β-Y2Si2O7 (space group C2/m)
functional: PBE0
net magnetization: 0.00 Bohr magnetons per atom

CuGa2AsS2 (space group No. 119)
functional: HSE06+D3
net magnetization: 0.00 Bohr magnetons per atom

triclinic Mn4Al11
functional: r²SCAN
net magnetization: 0.15 Bohr magnetons per atom

Zr6PdZn (space group No. 139)
functional: r²SCAN
net magnetization: 0.00 Bohr magnetons per atom

Cu3AsSe4 (space group Pmn21)
functional: r²SCAN
net magnetization: 0.00 Bohr magnetons per atom

PTeO5 (space group No. 62)
functional: r²SCAN
net magnetization: 0.00 Bohr magnetons per atom

Be4Te3Se (space group No. 115)
functional: r2SCAN+rVV10
net magnetization: 0.00 Bohr magnetons per atom

PtBe2 (space group No. 70)
functional: r²SCAN
net magnetization: 0.00 Bohr magnetons per atom

Ni5Zn2Si (space group No. 139)
functional: r²SCAN
net magnetization: 0.00 Bohr magnetons per atom

GdSbTe3 (space group Pnma)
functional: r2SCAN+rVV10
remark: the magnetic order is undecided
net magnetization: 0.00 Bohr magnetons per atom

Mn4Fe2Ga3 (space group I4/mmm)
functional: r²SCAN
net magnetization: 0.51 Bohr magnetons per atom

Ga4TeSe3 (space group No. 8)
functional: r2SCAN+rVV10
net magnetization: 0.00 Bohr magnetons per atom

LiAlSi (space group No. 216)
functional: HSE06
net magnetization: 0.00 Bohr magnetons per atom

LiC2O2 (space group C2/m)
functional: rev-vdW-DF2
net magnetization: 0.00 Bohr magnetons per atom

Y3AlC (space group Pm-3m)
functional: r²SCAN
net magnetization: 0.00 Bohr magnetons per atom

CeIrSi3 (space group No. 107)
functional: r²SCAN
net magnetization: 0.00 Bohr magnetons per atom

YInTe3 (space group No. 160)
functional: r2SCAN+rVV10
net magnetization: 0.00 Bohr magnetons per atom

HfFe6Ge6 (space group No. 191)
functional: r²SCAN
net magnetization: 0.00 Bohr magnetons per atom

Y3Te4 (space group No. 12)
functional: r2SCAN+rVV10
net magnetization: 0.00 Bohr magnetons per atom

SbTeS4 (space group No. 10)
functional: rev-vdW-DF2
net magnetization: 0.00 Bohr magnetons per atom

Y2SiS (space group No. 141)
functional: r²SCAN
net magnetization: 0.00 Bohr magnetons per atom

Rb3Ag3Bi2 (space group No. 166)
functional: r2SCAN+rVV10
net magnetization: 0.00 Bohr magnetons per atom

Sr12Mn6O23 (space group No. 2)
functional: r2SCAN+U
remark: the magnetic order is undecided
net magnetization: 0.00 Bohr magnetons per atom

TaCo2B2 (space group No. 139)
functional: r²SCAN
net magnetization: 0.00 Bohr magnetons per atom